- Cu2CdSiSe2S2 [C2]: r2SCAN+rVV10, without spin-orbit coupling, over all directions CBM effective mass 0.18 m_0
- PbGaO(BO3) [Pnma]: HSE06 with spin-orbit coupling where it matters, over all directions CBM effective mass 1.04 m_0
- rubidium copper vanadium sulfide RbCu2VS4 [Ama2]: r2SCAN, without spin-orbit coupling, over all directions CBM effective mass 4.81 m_0
- SrZnSe2 [I-42d]: r2SCAN+rVV10, without spin-orbit coupling, over all directions CBM effective mass 0.21 m_0